Computed values

Si (#227), Al substituting for Si at the interstitial-type Frank partial, Burgers vector 1/3⟨111⟩, line along ⟨110⟩, fault plane (111), core structure: 5/7 ring, with every atom fourfold, one defect per 15.4 Å of line | r²SCAN (remark: this method missed its lab check) | Eb to the dislocation (q = -1, Eb > 0 attractive): 0.68 eV